crystal  symmetry  method  real dielectric function ε_1(633 nm)  optical dielectric constant (imaginary part, 633 nm)
Ba2MgZn3Ge4  P-4m2  r2SCAN  9.3  17